Computed values

PBEsol on rescaled r2SCAN geometries run on WSi₂ (tungsten silicide) [No. 139], unsupported (101) film with a thickness of 1.19 nm, made, 12 atomic layers thick, Si surface and W subsurface layers on each side, 0.99 Å apart before relaxation (remark: this method missed its lab check on elements' work functions) finished: work function = 5.08 eV
r2SCAN+rVV10 run on epitaxial Rh strained to the in-plane lattice of Mo(110), 3-monolayer film finished: work function = 4.89 eV, shortest distance from the first layer to substrate Mo = 2.63 Å, Bader charge per atom of the first layer = -0.32 e, magnitude of the top layer's Hirshfeld spin moment per atom = 1.22 μB, top layer's d-band centre relative to the Fermi level = -1.79 eV
PBEsol on rescaled r2SCAN geometries run on IrAl [Pm-3m], free-standing 0.64 nm thick (110) film, 3 atomic layers (remark: this method missed its lab check on elements' work functions) finished: work function = 5.12 eV
rev-vdW-DF2 run on F-covered Ti₅Si₃(0001) surface with Si/Ti termination (atomic F adlayer), in-plane cell area 1.44 nm² (remark: the program warned about an electronic state) finished: work function (0.7 per nm²) = 4.47 eV, mean Bader charge per adsorbate (0.7 per nm²) = -0.79 e, work function (2.1 per nm²) = 4.35 eV, mean Bader charge per adsorbate (2.1 per nm²) = -0.79 e
rev-vdW-DF2 run on an adlayer of atomic H on Ni-terminated δ-Ni2Si(100) (axes b < a < c), 1.05 nm² cell (remark: at best metastable in rev-vdW-DF2) finished: work function (15.3 per nm²) = 5.30 eV, mean Bader charge per adsorbate (15.3 per nm²) = -0.30 e
r2SCAN+rVV10 run on Cl adsorbed on clean RuAl(110), coverage 1.0 nm⁻², surface area of 1.00 nm² per cell (remark: r2SCAN+rVV10's magnetism here may be an artefact; this method missed its lab check on level shifts) finished: work function = 4.90 eV, change in work function from the unmodified surface = 0.07 eV
PBEsol on rescaled r2SCAN geometries run on intermetallic NiAl [No. 221], isolated [100] nanowire with a diameter of 1.29 nm, made, 32 atoms per unit cell, composition Al₁₆Ni₁₆ (remark: this method missed its lab check on elements' work functions) finished: work function = 4.44 eV
RPBE on rescaled r2SCAN geometries run on MoSi₂ (molybdenum silicide) [No. 139], isolated [110] nanowire with a diameter of 0.95 nm, made, 24 atoms per unit cell, composition Mo₈Si₁₆ (remark: this method missed its lab check on elements' work functions; partly reconstructed from the ideal cut) finished: work function = 4.29 eV
r2SCAN on rescaled PBEsol geometries run on Co [No. 194], unsupported (101̄0) film with a thickness of 0.43 nm, made, 4 atomic layers thick, outermost Co layer on each side 0.71 Å from the subsurface layer before relaxation (remark: this method missed its lab check on elements' work functions) finished: work function = 4.70 eV
r2SCAN+rVV10 run on epitaxial Zr strained to the in-plane lattice of Mg(0001), 3-monolayer film finished: work function = 4.51 eV, shortest distance from the first layer to substrate Mg = 3.21 Å, magnitude of the top layer's Hirshfeld spin moment per atom = 0.00 μB, top layer's d-band centre relative to the Fermi level = 1.48 eV
PBEsol on rescaled r2SCAN geometries run on Ir [Fm-3m], free-standing 1.73 nm thick (100) film, 9 atomic layers (remark: this method missed its lab check on elements' work functions) finished: work function = 5.70 eV
rev-vdW-DF2 run on C₂H₅(ads) on Ru(101̄1), in-plane cell area 0.93 nm² (remark: at best metastable in rev-vdW-DF2; a forced packing, past saturation) finished: work function (10.8 per nm²) = 3.40 eV, mean Bader charge per adsorbate (10.8 per nm²) = -0.26 e
rev-vdW-DF2 run on adlayer of atomic H on Al-terminated γ-TiAl(110), in-plane cell area 1.37 nm² finished: work function (13.1 per nm²) = 5.22 eV, mean Bader charge per adsorbate (13.1 per nm²) = -0.78 e, work function (17.5 per nm²) = 5.29 eV, mean Bader charge per adsorbate (17.5 per nm²) = -0.76 e, work function (21.9 per nm²) = 5.58 eV, mean Bader charge per adsorbate (21.9 per nm²) = -0.75 e
r2SCAN+rVV10 run on epitaxial Zn strained to the in-plane lattice of Au(111), 2-monolayer film finished: work function = 4.61 eV, shortest distance from the first layer to substrate Au = 2.68 Å, Bader charge per atom of the first layer = 0.25 e, magnitude of the top layer's Hirshfeld spin moment per atom = 0.00 μB
r2SCAN+rVV10 run on single Zr adatom on suspended graphene with a Stone–Wales (55-77) defect, initial adsorption site, periodic layer of 72 atoms per supercell (remark: the atom heals the defect) finished: work function (on the atom's side) = 3.60 eV
rev-vdW-DF2 run on an adlayer of atomic Ti on Si-terminated C49-TiSi2(021) (axes a < c < b), 1.36 nm² cell (remark: the surface itself rearranges) finished: work function (5.2 per nm²) = 3.54 eV, mean Bader charge per adsorbate (5.2 per nm²) = 0.87 e